Relaxed structures from a DFT study of a regular In-O bond near the interface of Al2O3 on cation-terminated In0.5Ga0.5As(001)

They can include metastable forms and reference structures, such as a clean host or a free molecule. Learned potentials proposed many of the starting structures, and made any amorphous part.

A reaction's end (Al58As48FGa28H3In28O98), relaxed in r2SCAN:
264
Lattice="11.849 0 0 0 11.7451 0 0.4268 0.5867 31.418" pbc="T T T"
In 6.545 5.626 0.028
In 0.472 0.105 0.07
Ga 9.111 3.128 0.107
O 7.9 10.598 0.133
Ga 2.678 3.307 0.245
In 11.447 6.606 0.282
In 6.154 0.065 0.456
Ga 2.928 9.174 0.871
Ga 8.996 9.278 0.856
As 4.399 4.746 1.515
As 7.666 1.814 1.664
As 10.275 4.712 1.665
As 7.553 7.473 1.749
As 1.696 1.67 1.83
As 1.566 7.472 1.837
As 10.566 10.783 1.893
As 4.445 10.639 2.01
In 0.074 3.228 3.127
In 5.944 3.281 3.079
Ga 9.043 0.376 3.231
Ga 3.13 6.091 3.192
Ga 8.906 6.084 3.248
In 6.025 8.974 3.288
In 0.107 9.124 3.325
Ga 3.03 0.361 3.398
As 1.714 4.649 4.636
As 7.661 10.555 4.627
As 4.484 1.816 4.718
As 10.332 1.853 4.717
As 7.542 4.643 4.694
As 4.359 7.604 4.732
As 10.318 7.585 4.677
As 1.71 10.562 4.795
In 6.064 0.268 6.13
In 0.123 6.145 6.118
Ga 8.985 9.093 6.134
In 11.914 0.328 6.167
Ga 3.066 3.237 6.161
Ga 8.946 3.246 6.184
In 6.003 6.155 6.175
Ga 3.054 9.098 6.227
As 1.697 1.776 7.627
As 7.614 1.751 7.643
As 4.408 4.694 7.645
As 10.346 4.709 7.611
As 1.675 7.622 7.642
As 7.607 7.653 7.616
As 4.447 10.581 7.628
As 10.33 10.566 7.615
Ga 3.063 0.299 9.078
Ga 8.982 0.285 9.098
In 6.017 3.232 9.109
In 11.934 3.236 9.095
Ga 3.052 6.167 9.092
Ga 8.993 6.188 9.066
In 6.02 9.115 9.111
In 11.917 9.101 9.096
As 7.63 4.737 10.542
As 1.675 10.585 10.536
As 4.418 1.757 10.562
As 10.349 1.753 10.564
As 1.666 4.736 10.552
As 4.423 7.621 10.557
As 10.342 7.618 10.576
As 7.624 10.571 10.578
In 6.055 0.329 12.041
Ga 3.037 3.257 11.966
Ga 9 3.271 11.996
Ga 3.014 9.08 11.971
Ga 8.968 9.076 12.033
In 11.944 0.288 12.051
In 6.068 6.215 12.052
In 11.947 6.179 12.084
As 4.416 4.714 13.419
As 4.406 10.531 13.374
As 7.654 1.849 13.478
As 1.651 1.866 13.456
As 10.362 4.682 13.544
As 1.674 7.679 13.546
As 10.342 10.515 13.483
As 7.654 7.645 13.59
Ga 3.048 0.303 14.716
Ga 9.036 0.33 14.87
In 6.02 3.326 14.927
Ga 3.068 6.137 14.904
In 5.96 9.157 14.96
In 11.922 3.241 15.095
Ga 9.039 6.13 15.062
In 11.822 9.025 15.073
As 4.448 1.666 16.189
As 1.605 10.749 16.194
As 7.493 10.832 16.275
As 4.439 7.551 16.377
As 10.384 1.614 16.504
As 7.671 4.599 16.523
As 1.751 4.755 16.463
As 10.394 7.49 16.7
Ga 3.003 9.247 17.445
Ga 8.744 9.162 17.481
Ga 3.046 2.989 17.611
F 4.731 10.334 17.552
In 6.378 6.472 17.768
In 0.442 0.492 18.023
In 6.025 0.647 18.011
Ga 8.9 2.876 17.992
O 1.601 8.07 18.159
In 0.585 6.249 18.312
O 7.369 8.19 18.386
O 1.655 2.126 18.584
O 7.842 1.562 18.887
O 4.354 3.312 18.935
H 5.382 9.813 18.855
H 9.667 3.759 19.012
O 8.741 10.174 19.145
O 2.682 10.165 19.175
O 3.376 6.004 19.514
O 4.512 0.643 19.612
Al 1.348 9.012 19.602
O 0.76 4.629 19.757
Al 4.599 4.828 19.78
O 6.081 5.834 19.78
Al 7.341 9.208 19.835
O 11.484 9.327 19.843
O 5.599 9.867 19.829
O 11.678 11.758 19.956
Al 1.182 2.961 20.066
Al 10.206 10.645 20.137
Al 3.966 10.816 20.206
O 11.834 6.966 20.483
Al 4.428 2.236 20.569
Al 8.024 1.465 20.71
O 11.499 2.498 20.816
O 6.308 2.205 20.907
Al 3.123 6.816 20.994
O 2.302 8.332 20.951
O 9.59 0.487 21.103
O 2.635 2.912 21.082
Al 0.493 5.507 21.246
O 7.274 8.135 21.24
Al 11.027 8.334 21.343
O 4.784 4.019 21.367
Al 6.22 6.678 21.365
O 9.585 9.531 21.419
O 8.596 3.084 21.493
Al 11.454 0.841 21.63
Al 10.323 3.276 21.933
Al 6.757 3.673 21.917
O 3.216 10.62 21.86
O 7.353 11.887 21.883
O 2.157 5.656 21.995
O 4.578 6.918 21.99
O 4.331 1.184 22.16
O 10.99 4.899 22.227
O 1.276 0.916 22.396
Al 3.103 4.069 22.429
O 6.96 5.419 22.37
O 9.942 7.382 22.492
Al 8.539 8.525 22.54
O 0.358 9.051 22.524
Al 2.174 9.236 22.488
Al 6.017 1.071 22.601
Al 8.997 11.471 22.794
Al 2.899 12.115 22.846
O 10.883 11.425 23.015
O 11.032 2.305 23.245
O 6.549 2.676 23.361
Al 10.318 6.006 23.497
O 1.629 3.738 23.601
O 2.902 8.084 23.646
O 4.187 4.733 23.697
O 8.575 9.95 23.688
Al 1.057 2.056 23.794
Al 3.829 6.542 23.802
Al 11.825 10.217 23.827
O 8.853 1.145 23.939
O 7.637 7.667 23.866
Al 7.304 5.968 24.056
O 1.803 10.314 24.092
O 8.982 5.159 24.245
O 2.826 1.292 24.369
O 6.195 12.179 24.365
O 11.785 6.342 24.45
Al 7.352 1.754 24.606
Al 1.214 5.089 24.735
O 5.303 6.785 24.74
Al 10.33 1.655 24.896
Al 8.195 8.925 25.121
Al 2.419 8.962 25.113
O 12.111 1.423 25.23
Al 5.062 4.645 25.249
O 11.038 9.539 25.244
O 6.827 4.765 25.257
O 2.662 5.92 25.259
O 6.371 9.523 25.398
O 9.499 7.55 25.575
Al 8.563 4.119 25.716
Al 11.423 7.751 25.719
O 10.262 3.336 25.782
Al 6.093 11.205 25.85
Al 3.718 1.454 25.895
Al 5.415 8.136 25.901
O 4.654 3.015 25.971
O 7.856 2.497 26.069
O 1.263 8.292 26.229
O 3.748 8.732 26.229
O 1.062 4.278 26.313
O 9.765 12.221 26.266
O 4.59 11.785 26.536
O 8.607 9.684 26.712
Al 10.304 10.488 26.708
Al 0.759 1.028 26.842
O 4.557 5.345 26.917
Al 2.645 5.085 27.029
O 2.413 1.473 27.129
Al 11.441 3.646 27.094
O 11.163 6.537 27.062
Al 9.4 6.627 27.072
O 6.589 7.453 27.091
O 12.114 11.155 27.071
O 6.964 12.031 27.199
O 8.748 5.015 27.264
Al 8.48 1.251 27.368
Al 2.619 8.075 27.614
Al 4.884 3.644 27.744
O 11.566 2.047 27.869
O 1.94 6.429 27.993
Al 7.642 8.815 28.049
Al 5.619 6.314 28.142
O 3.13 3.789 28.216
O 10.836 9.429 28.218
O 4.182 7.54 28.426
O 6.066 9.695 28.447
Al 5.436 12.078 28.357
O 4.937 2.068 28.467
O 8.82 2.637 28.544
O 6.291 4.593 28.486
Al 12.13 6.183 28.463
O 8.878 7.441 28.48
Al 12.223 10.397 28.631
Al 8.035 4.195 28.731
O 11.769 4.471 28.692
O 1.972 9.505 28.701
Al 3.103 1.934 28.764
O 9.256 12.02 28.811
O 3.73 11.88 29.146
Al 10.57 1.394 29.231
Al 5.206 8.551 29.443
Al 10.005 8.456 29.471
O 8.446 9.479 29.534
O 11.446 7.164 29.689
O 11.76 11.755 29.728
O 6.207 7.103 29.752
Al 3.036 10.457 29.772
Al 8.094 11.141 29.794
O 6.54 12.011 29.832
O 1.737 2.112 29.92
Al 0.655 3.518 30.028
O 8.346 4.735 30.44
O 10.906 2.661 30.574
O 4.193 9.368 30.597
H 4.144 3.244 30.693
O 1.506 4.641 31.066
O 10.478 8.81 31.185
O 2.15 10.772 31.256

A reaction's end (Al58As48FGa28H3In28O98), relaxed in r2SCAN:
264
Lattice="11.849 0 0 0 11.7451 0 0.4268 0.5867 31.418" pbc="T T T"
In 6.543 5.635 0.025
In 0.476 0.111 0.072
Ga 9.109 3.137 0.105
O 7.894 10.6 0.139
Ga 2.68 3.314 0.246
In 11.441 6.613 0.279
In 6.147 0.068 0.459
Ga 2.927 9.175 0.87
Ga 8.992 9.282 0.86
As 4.399 4.75 1.512
As 7.663 1.819 1.659
As 10.272 4.718 1.663
As 7.55 7.476 1.749
As 1.697 1.674 1.829
As 1.562 7.473 1.833
As 10.566 10.787 1.891
As 4.44 10.64 2.011
In 0.069 3.228 3.123
In 5.94 3.281 3.077
Ga 9.039 0.378 3.225
Ga 3.124 6.09 3.188
Ga 8.902 6.085 3.246
In 6.019 8.973 3.286
In 0.102 9.124 3.322
Ga 3.025 0.36 3.399
As 1.711 4.646 4.63
As 7.657 10.553 4.62
As 4.481 1.813 4.716
As 10.327 1.851 4.711
As 7.537 4.642 4.69
As 4.353 7.6 4.727
As 10.312 7.585 4.675
As 1.704 10.56 4.792
In 6.059 0.26 6.126
In 0.118 6.14 6.109
Ga 8.977 9.092 6.131
In 11.907 0.324 6.163
Ga 3.059 3.232 6.157
Ga 8.94 3.243 6.178
In 5.995 6.15 6.17
Ga 3.048 9.091 6.221
As 7.609 1.745 7.634
As 1.69 1.769 7.622
As 4.4 4.689 7.64
As 10.345 4.7 7.601
As 1.666 7.616 7.633
As 7.598 7.649 7.61
As 4.442 10.569 7.621
As 10.322 10.564 7.611
Ga 8.99 6.181 9.048
Ga 3.056 0.284 9.068
Ga 8.976 0.285 9.094
In 6.006 3.217 9.098
In 11.924 3.226 9.092
Ga 3.038 6.158 9.085
In 6.005 9.1 9.114
In 11.908 9.093 9.087
As 1.659 4.724 10.548
As 7.631 4.722 10.514
As 1.665 10.574 10.526
As 4.408 1.739 10.55
As 10.345 1.747 10.57
As 4.399 7.606 10.558
As 10.337 7.604 10.562
As 7.615 10.566 10.563
In 6.047 0.318 12.033
Ga 3.024 3.233 11.956
Ga 8.991 3.275 11.993
In 6.057 6.179 12.018
Ga 2.985 9.064 11.974
Ga 8.965 9.074 12.007
In 11.947 0.279 12.051
In 11.936 6.164 12.078
As 4.446 4.65 13.397
As 4.373 10.534 13.359
As 7.647 1.845 13.466
As 1.639 1.863 13.47
As 7.631 7.632 13.528
As 10.35 10.491 13.468
As 10.331 4.704 13.554
As 1.636 7.67 13.56
Ga 3.048 0.311 14.74
Ga 9.04 0.318 14.826
Ga 3.08 6.095 14.815
In 5.963 9.15 14.885
In 5.997 3.251 14.976
In 11.847 3.207 15.09
Ga 9.029 6.211 15.06
In 11.749 8.982 15.131
As 1.598 10.716 16.18
As 7.463 10.859 16.227
As 4.527 1.519 16.269
As 4.412 7.522 16.299
As 1.837 4.637 16.361
As 10.373 1.55 16.514
As 7.712 4.557 16.498
As 10.328 7.464 16.794
Ga 8.781 9.26 17.403
Ga 3.056 9.285 17.453
F 4.78 10.215 17.484
Ga 3.098 2.878 17.597
In 6.301 6.358 17.673
H 6.233 8.931 17.89
In 0.489 0.465 18.029
Ga 8.868 2.774 18.007
In 5.992 0.373 18.216
O 1.649 8.08 18.154
O 6.965 8.426 18.308
In 1.315 6.078 18.419
O 1.644 2.141 18.587
O 7.833 1.454 18.913
O 4.316 3.395 18.93
H 9.61 3.66 19.038
O 8.754 10.112 19.129
O 2.724 10.168 19.172
O 4.322 0.759 19.585
O 3.275 6.045 19.555
Al 1.369 9.014 19.607
O 6.006 5.914 19.735
O 0.799 4.611 19.834
Al 4.555 4.875 19.802
O 11.502 9.33 19.823
Al 7.23 9.426 19.886
O 5.755 10.348 19.922
O 11.695 11.76 19.958
Al 1.194 2.931 20.099
Al 10.227 10.636 20.125
Al 4.03 10.859 20.195
Al 4.415 2.28 20.575
O 11.992 7.021 20.574
Al 8.035 1.468 20.724
O 11.498 2.498 20.831
O 6.309 2.233 20.895
O 2.361 8.401 20.965
O 9.608 0.485 21.101
O 2.643 2.927 21.114
Al 3.11 6.869 21.083
O 7.289 8.181 21.16
Al 0.508 5.524 21.3
Al 6.239 6.722 21.335
O 4.775 4.062 21.368
Al 11.077 8.351 21.35
O 9.629 9.56 21.426
O 8.605 3.092 21.498
Al 11.459 0.837 21.628
Al 10.33 3.285 21.948
Al 6.784 3.687 21.911
O 3.235 10.673 21.864
O 7.386 11.937 21.922
O 4.605 6.932 21.984
O 2.187 5.673 22.054
O 4.351 1.241 22.174
O 10.986 4.912 22.236
O 6.978 5.446 22.327
O 1.278 0.939 22.399
Al 3.114 4.076 22.462
O 9.956 7.399 22.471
Al 8.558 8.551 22.503
O 0.386 9.107 22.524
Al 2.203 9.3 22.5
Al 6.027 1.097 22.611
Al 9.017 11.497 22.808
Al 2.918 12.166 22.828
O 10.894 11.459 23.042
O 11.039 2.337 23.27
O 6.565 2.705 23.363
Al 10.314 6.031 23.495
O 1.632 3.753 23.616
O 2.918 8.104 23.64
O 4.205 4.742 23.718
O 8.582 9.966 23.673
Al 1.054 2.071 23.803
Al 3.83 6.551 23.836
O 7.642 7.687 23.818
Al 11.842 10.246 23.841
O 8.866 1.168 23.955
Al 7.298 5.99 24.034
O 1.816 10.334 24.118
O 8.978 5.175 24.232
O 6.198 0.463 24.376
O 2.83 1.316 24.369
O 11.786 6.36 24.447
Al 7.362 1.777 24.611
Al 1.213 5.108 24.742
O 5.321 6.814 24.732
Al 10.339 1.675 24.909
Al 8.199 8.939 25.098
Al 2.427 8.972 25.115
O 12.118 1.44 25.243
O 6.835 4.785 25.244
O 11.042 9.552 25.245
Al 5.081 4.629 25.258
O 2.661 5.942 25.262
O 6.379 9.54 25.389
O 9.495 7.558 25.556
Al 8.567 4.141 25.712
Al 11.428 7.768 25.715
O 10.267 3.358 25.791
Al 3.723 1.457 25.897
Al 5.423 8.156 25.899
Al 6.103 11.222 25.851
O 4.671 3.011 25.98
O 7.858 2.521 26.076
O 1.268 8.302 26.229
O 3.754 8.741 26.232
O 9.772 0.493 26.279
O 1.067 4.297 26.32
O 4.596 11.79 26.54
O 8.61 9.694 26.698
Al 10.305 10.501 26.708
Al 0.767 1.039 26.852
O 4.563 5.349 26.909
Al 2.65 5.096 27.035
O 2.421 1.483 27.133
Al 11.447 3.659 27.1
Al 9.397 6.646 27.062
O 11.161 6.558 27.058
O 6.592 7.467 27.087
O 12.12 11.165 27.072
O 6.97 12.045 27.204
O 8.744 5.036 27.259
Al 8.483 1.27 27.375
Al 2.622 8.084 27.615
Al 4.889 3.65 27.752
O 11.574 2.061 27.876
O 1.941 6.44 27.995
Al 7.643 8.833 28.039
Al 5.624 6.326 28.137
O 3.136 3.801 28.219
O 10.835 9.445 28.217
O 4.185 7.545 28.425
O 6.062 9.707 28.436
Al 5.438 12.083 28.36
O 4.941 2.075 28.477
O 8.825 2.657 28.545
O 6.294 4.606 28.486
Al 12.128 6.198 28.458
O 8.879 7.459 28.471
Al 12.227 10.405 28.631
Al 8.04 4.213 28.729
O 11.769 4.487 28.695
O 1.975 9.512 28.701
Al 3.108 1.941 28.77
O 9.257 12.04 28.823
O 3.731 11.888 29.149
Al 10.578 1.404 29.236
Al 5.21 8.561 29.439
Al 10.003 8.469 29.468
O 8.444 9.495 29.526
O 6.213 7.115 29.748
O 11.446 7.18 29.685
O 11.766 11.764 29.728
Al 3.038 10.464 29.773
Al 8.096 11.155 29.799
O 6.538 12.015 29.835
O 1.739 2.123 29.921
Al 0.656 3.529 30.03
O 8.347 4.75 30.438
O 10.909 2.672 30.576
O 4.195 9.375 30.595
H 4.143 3.247 30.693
O 1.508 4.65 31.068
O 10.47 8.816 31.184
O 2.149 10.775 31.255

A reaction's end (Al58As48FGa28H3In28O98), relaxed in r2SCAN:
264
Lattice="11.849 0 0 0 11.7451 0 0.4268 0.5867 31.418" pbc="T T T"
In 6.514 5.671 0.013
In 0.482 0.116 0.091
Ga 9.076 3.152 0.087
Ga 2.672 3.324 0.244
O 7.89 10.615 0.151
In 11.42 6.633 0.273
In 6.139 0.078 0.483
Ga 2.922 9.165 0.867
Ga 8.984 9.294 0.872
As 4.411 4.74 1.513
As 10.278 4.71 1.647
As 7.677 1.818 1.665
As 1.724 1.669 1.834
As 1.57 7.453 1.825
As 7.561 7.47 1.754
As 10.581 10.776 1.898
As 4.447 10.614 2.015
In 0.085 3.224 3.115
In 5.963 3.278 3.083
Ga 9.063 0.37 3.233
Ga 3.142 6.075 3.19
Ga 8.924 6.068 3.242
In 6.039 8.962 3.297
In 0.129 9.109 3.324
Ga 3.051 0.342 3.404
As 1.746 4.616 4.629
As 7.696 10.527 4.624
As 4.525 1.782 4.715
As 10.371 1.828 4.715
As 7.581 4.617 4.696
As 4.391 7.568 4.734
As 10.355 7.552 4.67
As 1.747 10.528 4.797
In 6.106 0.232 6.136
In 0.165 6.111 6.114
Ga 9.027 9.055 6.128
In 0.107 0.295 6.166
Ga 3.105 3.196 6.155
Ga 8.99 3.213 6.187
In 6.047 6.124 6.179
Ga 3.097 9.058 6.232
As 1.754 1.725 7.626
As 7.677 1.697 7.642
As 4.465 4.638 7.634
As 10.413 4.656 7.61
As 1.733 7.566 7.643
As 7.673 7.602 7.618
As 4.508 10.522 7.633
As 10.388 10.513 7.605
Ga 3.126 0.24 9.077
Ga 9.057 0.228 9.096
In 0.147 3.178 9.103
In 6.074 3.172 9.101
Ga 3.119 6.099 9.087
Ga 9.067 6.13 9.067
In 0.123 9.041 9.091
In 6.092 9.057 9.121
As 7.719 4.647 10.523
As 4.514 7.525 10.549
As 1.739 10.516 10.523
As 4.496 1.683 10.561
As 10.431 1.677 10.575
As 1.758 4.651 10.556
As 10.434 7.537 10.584
As 7.721 10.504 10.574
Ga 3.096 8.997 11.924
In 6.167 0.276 12.031
Ga 3.122 3.169 11.986
Ga 9.075 3.188 12.008
In 6.164 6.1 12.041
Ga 9.073 9.008 12.034
In 0.195 6.081 12.092
In 0.186 11.961 12.071
As 4.5 10.452 13.299
As 4.57 4.562 13.441
As 1.76 1.769 13.5
As 7.737 1.775 13.516
As 10.455 4.578 13.542
As 7.767 7.531 13.547
As 1.804 7.588 13.516
As 10.435 10.447 13.503
Ga 3.217 11.954 14.718
Ga 3.232 6.046 14.84
In 6.059 9.053 14.828
Ga 9.088 11.976 14.916
In 11.952 8.933 15.043
In 11.922 3.062 15.123
In 6.098 3.162 15.066
Ga 9.188 6.071 15.061
As 1.804 10.632 16.183
As 7.509 10.66 16.244
As 1.926 4.569 16.327
As 4.62 1.39 16.361
As 4.655 7.429 16.36
As 7.813 4.529 16.533
As 10.498 1.395 16.593
As 10.604 7.362 16.659
Ga 8.974 9.069 17.336
Ga 3.105 8.973 17.377
Ga 3.115 2.798 17.595
In 6.659 6.463 17.835
Ga 9.008 2.761 18.004
O 1.689 8.082 18.22
In 0.695 12.012 18.168
In 1.217 6.047 18.307
In 6.239 12.029 18.282
O 7.745 8.104 18.475
O 1.641 2.113 18.6
O 9.089 10.262 18.789
O 7.866 1.551 18.946
O 4.297 3.321 18.949
H 9.75 3.649 19.036
F 4.237 9.636 18.979
O 1.95 10.605 19.304
O 3.212 6.014 19.504
O 4.357 0.614 19.644
Al 1.192 9.025 19.615
O 5.961 5.874 19.746
O 0.703 4.637 19.781
Al 4.504 4.854 19.751
Al 7.866 9.24 19.853
O 11.369 9.365 19.886
O 6.625 10.556 19.873
O 11.565 11.888 20.009
Al 1.113 2.953 20.068
Al 10.2 10.753 20.058
Al 3.494 10.893 20.057
Al 4.35 2.239 20.558
O 11.93 7.069 20.554
H 6.692 11.037 20.737
Al 7.97 1.554 20.757
O 6.23 2.249 20.909
O 11.431 2.573 20.869
O 2.331 8.465 20.886
Al 3.03 6.886 21.005
O 2.566 2.942 21.082
O 9.261 9.495 21.141
O 9.476 0.514 21.151
O 7.18 8.135 21.193
Al 0.427 5.55 21.255
Al 6.137 6.724 21.323
Al 10.96 8.352 21.321
O 4.704 4.078 21.354
O 8.518 3.154 21.527
Al 11.363 0.905 21.663
O 3.111 10.706 21.838
Al 6.649 3.739 21.918
Al 10.248 3.355 21.967
O 2.102 5.695 21.998
O 4.497 6.935 21.957
O 7.252 11.994 21.98
O 4.238 1.292 22.206
O 10.9 4.989 22.23
O 1.187 0.974 22.431
Al 3.044 4.101 22.419
O 6.868 5.478 22.363
O 9.867 7.488 22.481
Al 8.391 8.546 22.5
O 12.124 9.127 22.492
Al 2.103 9.31 22.458
Al 5.902 1.166 22.666
Al 8.909 11.57 22.84
Al 2.819 0.431 22.852
O 10.789 11.454 23.013
O 10.942 2.365 23.278
O 6.464 2.759 23.384
Al 10.232 6.105 23.509
O 1.563 3.788 23.6
O 2.83 8.124 23.599
O 8.543 9.982 23.617
O 4.128 4.759 23.7
Al 0.987 2.115 23.815
Al 3.772 6.577 23.79
Al 11.766 10.269 23.821
O 7.584 7.721 23.876
O 8.774 1.212 23.988
Al 7.182 6.034 24.056
O 1.74 10.351 24.082
O 8.9 5.233 24.244
O 6.103 0.526 24.417
O 2.753 1.315 24.401
O 11.726 6.407 24.438
Al 7.271 1.839 24.638
Al 1.153 5.15 24.725
O 5.273 6.857 24.679
Al 10.261 1.731 24.936
Al 2.373 8.992 25.081
Al 8.178 8.982 25.095
Al 5.005 4.615 25.236
O 2.603 5.983 25.238
O 10.99 9.596 25.242
O 12.044 1.49 25.251
O 6.755 4.808 25.256
O 6.349 9.592 25.378
O 9.472 7.6 25.553
Al 8.502 4.193 25.719
Al 11.385 7.806 25.717
O 10.208 3.41 25.805
Al 3.671 1.459 25.912
Al 5.391 8.193 25.856
Al 6.055 11.257 25.882
O 4.615 3.013 25.978
O 7.806 2.571 26.089
O 1.224 8.344 26.218
O 3.713 8.765 26.185
O 9.719 0.538 26.293
O 1.017 4.33 26.305
O 4.547 11.804 26.578
O 8.576 9.739 26.691
Al 10.268 10.546 26.71
Al 0.722 1.074 26.848
O 4.507 5.37 26.877
Al 2.602 5.126 27.016
O 2.374 1.5 27.15
Al 11.405 3.694 27.105
O 11.123 6.583 27.054
Al 9.359 6.682 27.057
O 6.552 7.501 27.055
O 12.075 11.201 27.065
O 6.932 12.088 27.222
O 8.68 5.088 27.263
Al 8.437 1.324 27.4
Al 2.593 8.116 27.586
Al 4.837 3.68 27.747
O 11.531 2.091 27.879
O 1.906 6.476 27.976
Al 7.61 8.872 28.031
Al 5.58 6.359 28.104
O 3.085 3.829 28.208
O 10.806 9.473 28.207
O 4.154 7.579 28.392
O 6.029 9.739 28.421
Al 5.407 12.118 28.386
O 4.901 2.109 28.484
O 6.229 4.649 28.479
Al 12.097 6.229 28.451
O 8.843 7.502 28.461
O 8.725 2.705 28.553
Al 12.21 10.421 28.613
Al 7.973 4.26 28.731
O 11.747 4.517 28.699
O 1.958 9.542 28.681
Al 3.07 1.967 28.78
O 9.241 12.09 28.843
O 3.702 11.921 29.178
Al 10.603 1.393 29.258
Al 5.181 8.585 29.416
Al 9.973 8.502 29.462
O 8.418 9.536 29.513
O 6.183 7.144 29.724
O 11.419 7.21 29.677
O 11.772 11.768 29.73
Al 3.013 10.483 29.775
Al 8.084 11.192 29.813
O 1.703 2.143 29.928
O 6.517 12.038 29.853
Al 0.632 3.557 30.037
O 8.308 4.787 30.44
O 10.886 2.688 30.569
O 4.173 9.387 30.58
H 4.118 3.267 30.668
O 1.497 4.664 31.079
O 10.45 8.839 31.175
O 2.132 10.768 31.267
